[HSE06] substitutional N on the O site near the interface of SiO2 on the polar faces of GaN, 2.0 Å from interface 2 into the amorphous SiO2, N-polar (000-1) GaN/SiO2 interface, site with 1 Ga + 1 Si neighbours (remark: one site in one model; shallow levels aren't counted): charge state with minimum formation energy at the GaN VBM = 2 e, stable defect charge state at E_F = E_C of GaN = -1 e